monoclinic BaF<sub>7</sub>FeNi (space group Cc, No. 9) by r2SCAN+U (remark: without LO-TO splitting) → maximum zone-center phonon frequency (no LO-TO splitting) 561 cm-1
HfCuSi2 (space group P4/nmm) by DFT (r2SCAN) (remark: without LO-TO splitting) → maximum zone-center phonon frequency (no LO-TO splitting) 359 cm-1